[DFT-r2SCAN] Nb1 W6 Zr1 (P4/mmm): formation enthalpy = 0.0 eV/atom
[DFT-r2SCAN] B1 Ca1 Ni2 (P6_222): formation enthalpy = -0.3 eV/atom
[DFT-r2SCAN] H1 N1 Pu1 (F-43m): formation enthalpy = -1.1 eV/atom
[r2SCAN+U] As1 Co1 O6 Ru1 (P-31c): formation enthalpy = -1.3 eV/atom
[DFT-r2SCAN] Ga3 Ni1 (Cmcm): formation enthalpy = -0.2 eV/atom
[DFT-r2SCAN] Au1 Pd12 Pt5 (C2/m): formation enthalpy = 0.0 eV/atom
[DFT-r2SCAN] TaRh4Zn3 (P4/mmm): formation enthalpy = -0.6 eV/atom
[r2SCAN+rVV10] C10H13Cl3N4Ni (Cc): formation enthalpy = -0.2 eV/atom
[r2SCAN+rVV10] SrSb3Te6 (P21/m): formation enthalpy = -0.4 eV/atom
[DFT-r2SCAN] Ag1 Cr1 S4 Ta1 (Imma): formation enthalpy = -0.9 eV/atom
[DFT-r2SCAN] TaMo5 (Cmmm): formation enthalpy = -0.1 eV/atom
[DFT-r2SCAN] half-Heusler HfRhSb: formation enthalpy = -1.1 eV/atom
[DFT-r2SCAN] Au3 P11 (Cm): formation enthalpy = -0.1 eV/atom
[DFT-r2SCAN] Ga1 Nb1 Ni6 (P-6m2): formation enthalpy = -0.2 eV/atom
[DFT-r2SCAN] Sr2AgGa3Ge4 (P-4m2): formation enthalpy = -0.3 eV/atom
[r2SCAN+rVV10] C13H6Br2ClN2O3Re (P-1): formation enthalpy = -0.2 eV/atom
[DFT-r2SCAN] Mg5 Pd1 Zn2 (I4/mcm): formation enthalpy = -0.2 eV/atom
[DFT-r2SCAN] F5 K1 Si1 (Imm2): formation enthalpy = -3.4 eV/atom
[DFT-r2SCAN] Cu1 In1 Mg1 (P-62m): formation enthalpy = -0.1 eV/atom
[r2SCAN+rVV10] Br2 I4 Pa1 Rb2 (C2/m): formation enthalpy = -1.6 eV/atom
[DFT-r2SCAN] Mn1 Ta1 Ti1 (Imma): formation enthalpy = 0.0 eV/atom
[r2SCAN+U] Cr1 F6 In2 (P-1): formation enthalpy = -2.6 eV/atom
[r2SCAN+U+rVV10] Br4 F2 K2 Mo1 (Fmmm): formation enthalpy = -1.8 eV/atom
[DFT-r2SCAN] Al2O3 (Pm): formation enthalpy = -3.2 eV/atom; vs lab value: Al2O3 (phase not stated): formation enthalpy = -1676 kJ/mol (298.15 K)